| Crystal | Space group | Method | Transverse elastic wave velocity in the polycrystal [km/s] | Θ_D (elastic) [K] |
|---|---|---|---|---|
| K6B2Sb3As | P1, triclinic | PBEsol | 1.538 | 157.6 |
| CdZn2Te3 | Cc, monoclinic | PBEsol | 1.861 | 199.9 |
| ordered Al0.5Ga1.5S3 | P1, triclinic | PBEsol | 2.704 | 320.9 |
| W2Co6Al3Cu | I4mm | PET-OMat-S (machine-learned potential) | 3.277 | 474.1 |
| Al3P2Sb | Imm2, orthorhombic | r2SCAN | 3.746 | 434.9 |
| Pd2CuAgSn8 | I4/mmm | MACE-MPA-0 (machine-learned potential) | 1.521 | 176.4 |
| SrH2PbO2Cl2 | Cm, monoclinic | PBEsol | 1.543 | 199.6 |
| ordered CaSe0.25Te0.75 | Cmmm, orthorhombic | PBEsol | 2.506 | 267.2 |
| MgCd2HgSe4 | Amm2, orthorhombic | PBEsol | 1.611 | 178.4 |
| NaAlSnTe3Se | P1, triclinic | PET-OMat-S (machine-learned potential) | 1.288 | 128.8 |
| AlGa3GeO8 | Cm, monoclinic | SevenNet-l3i5 (machine-learned potential) | 3.890 | 581.0 |
| CdHg3SeS2Te | Cm, monoclinic | PBEsol | 1.386 | 153.0 |